Simulation summary

| Crystal | Space group | Theory | Remark | Net moment [μB per atom] |
|---|---|---|---|---|
| MnCs2F5 | P4/mmm | HSE06 | - | 0.0 |
| CrMnTe2I | Pnma | r2SCAN+rVV10 | - | 0.0 |
| PtNi2Fe | I4/mmm | r2SCAN+rVV10 | - | 1.3 |
| K2LiYBi2 | Pmc21 | r2SCAN+rVV10 | - | 0.0 |
| ThS2I2 | C2/m | r2SCAN+rVV10 | - | 0.0 |
| S4I | P2/c | r2SCAN+D4 | - | 0.0 |
| NS2Cl6B | Cm | r2SCAN+D4 | - | 0.0 |
| BiLiS2 | P2/m | PBE | - | 0.0 |
| HfMoO7Te | P21/m | r2SCAN+D4 | - | 0.0 |
| TaGaSr2O6 | R-3 | HSE06 | - | 0.0 |
| Li4BaBi2 | R-3m | HSEsol | - | 0.0 |
| CsBaCl3 | Cmcm | r2SCAN+rVV10 | - | 0.0 |
| Mg2BaF6 | P63/mcm | r2SCAN | - | 0.0 |
| SnNiRbO4 | P21/m | r2SCAN | - | 0.1 |
| FeSmN2 | P3121 | r2SCAN | 4f moments left out | 0.0 |
| cubic perovskite CaCsBr3 | - | PBE | - | 0.0 |
| AgRb2SbTe4 | Fddd | r2SCAN+rVV10 | - | 0.0 |
| (H3O)Rb2(HSO4)(SO4)·H2O | P1 | r2SCAN | - | 0.0 |
| Re3MoTaHf | P-3m1 | r2SCAN | - | 0.0 |
| ReBrCl3 | Immm | r2SCAN+rVV10 | - | 0.0 |
| Rh2Ge3Se3 | R-3 | r2SCAN+rVV10 | - | 0.0 |
| Na2Ti2Sb2O | I4/mmm | r2SCAN | - | 0.0 |
| Mn2KO3 | Immm | r2SCAN+U | the magnetic order is undecided | 0.0 |
| Rh4Ta4Hf2Mg | R-3m | PBE | - | 0.0 |